CeHf2O6 (C2/m), temperature: 300 | Boltzmann equation in PET-OMat, on a structure that the potential relaxed and DFT didn't | mean lattice thermal conductivity at 300 K by the Boltzmann equation in a learned potential: 5.21 W/(m K) | lattice thermal conductivity in its best direction at 300 K by the Boltzmann equation in a learned potential: 6.58 W/(m K) | lattice thermal conductivity in its worst direction at 300 K by the Boltzmann equation in a learned potential: 4.19 W/(m K) | ratio of the best direction's lattice thermal conductivity to the worst's at 300 K by the Boltzmann equation in a learned potential: 1.57 | mean lattice thermal conductivity with one isotope of each element at 300 K by the Boltzmann equation in a learned potential: 5.21 W/(m K) | mean width of the phonons, as a share of their frequency, at 300 K by the Boltzmann equation in a learned potential: 2.92 %